DFT results

1. RuCoAl2 [Cmmm]: GAM ΔHf -0.6 eV/atom
2. monoclinic CsRbH4As2 [Pm]: DFT-HSE06 (remark: doubtful: it includes the strain energy of another functional's geometry) ΔHf -0.3 eV/atom